DFT results

At the ωB97X-D3(BJ) level, gaseous NbCl5(SMe2)⁻ (doublet, anion of: pentachloro(dimethyl sulfide)niobium) shows a Hirshfeld charge on the Nb atom of 0.52 e, a least positive Hirshfeld charge on one Cl atom of -0.35 e, a most positive Hirshfeld charge on one Cl atom of -0.28 e, a Hirshfeld charge on the dimethyl sulfide ligand of 0.07 e, a Hirshfeld spin population on the Nb atom of 0.79 and a lowest Hirshfeld spin population on one Cl atom of 0.00.